crystal  symmetry  theory  result
Y2ScH3I6  Cm  r²SCAN+D3(BJ)  mean distance from Sc to its 3 nearest neighbours 2.166 Å; mean distance from Y to its 3 nearest neighbours 2.316 Å
LuSc3C3  Cc  HSE  mean distance from Sc to its 3 nearest neighbours 2.254 Å; mean distance from Lu to its 3 nearest neighbours 2.342 Å